Computed values

compound; method; remark; thermodynamic energy threshold E_thr at 0 K [eV]
the gas-phase dissociative ionization e⁻ + AlH2(SiH3) → AlH2 + SiH3⁺ + 2 e⁻; B2GP-PLYP-D3(BJ)//ωB97X-D3(BJ); not checked against measurements; 10.94
the gas-phase dissociative ionization e⁻ + AlCl(PH3) → Al(PH3)⁺ + Cl + 2 e⁻; PBE0-D3(BJ)//ωB97X-D3(BJ); not checked against measurements; 10.37
gas-phase dissociative ionization e⁻ + GaH(OtBu) → GaH⁺ + OtBu + 2 e⁻; ωB97M-V//ωB97X-D3(BJ); not checked against measurements; 10.78
Br⁻ + LuBr₂⁺ ion-pair channel of gas-phase LuBr₃ under electron impact; B2GP-PLYP-D3(BJ)//ωB97X-D3(BJ); not checked against measurements; 8.22